LDA run on InI (indium(I) iodide) (space group Cmcm, #63), S incorporated on the I sublattice, 1 in 12 finished: substitution energy = 1.0 eV
MACE-MPA-0 (machine-learned potential) run on TaNbAl6 (space group Cmmm), W substituting for Nb, under -0.75% of biaxial strain in the (010) plane ({001} on the underlying tetragonal axes), 1 in 4 finished: substitution energy = 1.0 eV
PBEsol run on Pt2Pd2GeSi3 (space group Pm, #6), Ga incorporated on the Ge sublattice, 1 in 4 finished: substitution energy = -0.6 eV
PBE run on GaAs (gallium arsenide), Bi incorporated on the As sublattice, 1 in 16 finished: substitution energy = 1.0 eV
r2SCAN run on Si7Ge (space group P-43m), Sb substituting for Ge, 1 in 4 finished: substitution energy = 1.1 eV
PBE run on AsFeO3 (space group R3m, #160), Ti incorporated on the As sublattice, 1 in 6 finished: substitution energy = -5.0 eV
PET-OMAD-S (machine-learned potential) run on HfNbAlC (space group P-3m1, #164), P incorporated on the C sublattice (next to 6 Nb), 1 in 8 finished: substitution energy = 0.7 eV
PBE run on Si4GeC (space group Pm, #6), Sb incorporated on the Si sublattice (site 7 of 8), 1 in 24 (remark: doubtful: it includes the strain energy of another functional's geometry) finished: substitution energy = -0.1 eV